AM05 predicts that monoclinic GeSi7 (C2/m) has a density of states within about 0.4 eV of the Fermi level of 0.467 states/eV per atom.
r2SCAN meta-GGA gives a neutral Al vacancy (next to 2 N) in Ga6Al2N5As3 (P1) (32-atom cell) a density of states within about 0.4 eV of the Fermi level of 0.095 states/eV per atom.
vdW-DF-cx predicts that MgZr3N (Cmcm) has a density of states within about 0.4 eV of the Fermi level of 0.672 states/eV per atom.
HSE06 hybrid DFT gives Sc6GeAs2Te3 (P-1) a density of states within about 0.4 eV of the Fermi level of 0.312 states/eV per atom.
r2SCAN meta-GGA gives Se_S^{×} (site 1 of 3) in triclinic Hf4S3Se3Te2 (P1) (24-atom supercell) a density of states within about 0.4 eV of the Fermi level of 0.144 states/eV per atom.
HSE06 hybrid DFT predicts that Hf_V in orthorhombic VGa2O4 (Imma) (1 out of 4) has a density of states within about 0.4 eV of the Fermi level of 0.032 states/eV per atom, a spin polarisation near the Fermi level of 2.87 %, a net spin moment of the cell of 2.999 μB and a largest spin moment on one atom of 2.302 μB.
HSE06 hybrid DFT gives W_Mo^{×} (site 2 of 3) in orthorhombic W7Mo5 (Cmmm) (24-atom supercell) a density of states within about 0.4 eV of the Fermi level of 0.395 states/eV per atom.
GGA-PBEsol predicts that Lu substituting for Ta in TaB2 (P-3m1) (1 in 18) has a density of states within about 0.4 eV of the Fermi level of 0.302 states/eV per atom.
r2SCAN meta-GGA predicts that LaCu2GeSi (I4mm) has a density of states within about 0.4 eV of the Fermi level of 0.271 states/eV per atom.
HSE06 hybrid DFT gives Rh_Ag in L12 Pt3Ag (Pm-3m) (1 out of 8) a density of states within about 0.4 eV of the Fermi level of 0.706 states/eV per atom.
vdW-DF-cx predicts that hexagonal Mg3PtPd2Zn3 (P-62m) has a density of states within about 0.4 eV of the Fermi level of 0.339 states/eV per atom.
r²SCAN+rVV10 predicts that Sc_Ti in NiAs-type titanium(II) selenide (1 out of 18) has a density of states within about 0.4 eV of the Fermi level of 0.662 states/eV per atom.